Simulation summary

We ran NEVPT2 on Ba2ZnB2O6 (R-3m) and found that its Ni²⁺ ³A_2 → ³T_2 transition energy is 0.91 eV, its E(³T_1(F)) of Ni²⁺ is 1.55 eV and its ligand-field excitation energy to the ³T_1(P) state of nickel(II) is 3.19 eV. We ran NEVPT2 on VMgNaO4 (Pnma) and found that its Ni²⁺ ³A_2 → ³T_2 transition energy is 0.84 eV, its E(³T_1(F)) of Ni²⁺ is 1.54 eV and its ligand-field excitation energy to the ³T_1(P) state of nickel(II) is 3.20 eV.